According to PBEsol on rescaled r2SCAN geometries, interstitial O in Nb2N [P-31m] (under 1 bar each of H2O and H2, if no compound forms) (remark: not checked against measurements; beyond the dilute limit, so only a formal value) has a log₁₀ ceq (dissolved O atoms per host atom, T = 100 °C) of -0.7, a log₁₀ ceq (dissolved O atoms per host atom, T = 400 °C) of -1.6 and a log₁₀ ceq (dissolved O atoms per host atom, T = 800 °C) of -1.8.